Simulation summary

A Hf_Al-F_O pair in corundum (Al2O3) (charge -1, spin 1/2, about C1 symmetry, nucleus: Al with 5 O at 1.81 to 2.05 Å, 2.68 Å from the atom with the most spin) was studied in DD-PBE0 on HSE06 geometries, where its ²⁷Al quadrupolar coupling constant equals -9.97 MHz and its net spin within the atom's Voronoi cell equals 0.123 electrons.